r2SCAN+rVV10 predicts that initially bare W(100), after adsorbing 7.5 F per nm² (0.80 nm² cell) (remark: from a provisional projection; r2SCAN+rVV10's magnetism here may be an artefact) has an initial mean ICOHP of intact W–W backbonds, surface W later bonded to 1 added F of -2.53 eV and an ICOHP_avg,after of retained W–W back bonds for surface W coordinated by 1 added F of -2.33 eV.